First-principles data

At the DFT (LDA) level, Mo₂Co₅NiAl₄ (I4/mmm) (remark: doubtful: it includes the strain energy of another functional's geometry) shows an energy of mixing from MoNi3Al2 and MoCo3Al2 in the P4/mmm structure of 3.110 meV/atom.